Calculations on an ordered monolayer of the sulfonic acid C18H38O3S (R-SO3H → RSO3* + H*, R = octadecyl, H* on a surface anion) on clean anatase TiO2(101) surface with optB88-vdW on rev-vdW-DF2 geometries (remark: this kind of calculation missed its lab check) yield a grafting density giving the lowest per-molecule energy (of 2.58, 3.45 and 5.17) of 2.58 molecules/nm².
Calculations on a substitutional fluorine impurity (F_O) in amorphous In-Ga-Zn-O of composition In:Ga:Zn = 1:2:1 (average over sites) with DD-PBE0 (remark: a learned potential made the glass; not checked against measurements; the sites that gave a value needn't be typical) yield a reaction energy Er for occupying the vacant O site from ½F2 (charge state going from 0 to +1, electron chemical potential at the CBM, negative if downhill) of -3.95 eV and a reaction energy Er for occupying the vacant O site from ½F2 (charge state going from +2 to +1, electron chemical potential at the CBM, negative if downhill) of -5.17 eV.
Calculations on SrPd5 (P6/mmm, #191) with r2SCAN with spin–orbit coupling + Boltzmann transport (remark: the same calculation in r2SCAN missed its lab check) yield an electron-phonon resistivity at 673 K along [100] of 55.5 μΩ cm, a c-axis phonon-limited resistivity at 673 K of 42.2 μΩ cm and a direction-averaged phonon-limited resistivity at 673 K of 50.2 μΩ cm.
Calculations on the surface reaction CHNCHC_ads → CCHNC_ads + H_ads on CoSi(100), Co/Si termination with optB88-vdW//rev-vdW-DF2 (remark: the same calculation in rev-vdW-DF2 missed its lab check) yield a reaction barrier measured from the adsorbed reactant of 1.02 eV.